Computed values

formula, case, method, remark, ²H C_Q [MHz], electric field gradient asymmetry parameter
amorphous InGaZnO4 (cooled at 270 K/ps), "H atom (neighbours Zn at 1.69 Å (which has 3 O), Zn at 1.72 Å (3 O), In at 2.34 Å (2 O); nearest O at 2.57 and 2.81 Å) at an O vacancy holding one H (charge -1; as H on metal; the missing O was bonded to 2 In and 2 Zn; nearest metals Zn at 1.7 Å, Zn at 1.9 Å, In at 2.7 Å, In at 2.7 Å and Ga at 3.2 Å)", LAK on r²SCAN geometries, "such values missed their lab check, which had only other elements; a learned potential made the glass; metals trap two of the electrons, and in HSE06 such forms are almost never as stable as charge +1; includes a lasting rearrangement of the glass", 0.051, 0.61